Calculated properties

Crystal, Space group, Theory, Remark, Energy of mixing from FrLiHgSe2 and FrLiHgTe2 in the I-4m2 structure [meV/atom]
Fr2Li2Hg2TeSe3, C2, vdW-DF-cx, doubtful: it includes the strain energy of another functional's geometry, 6.606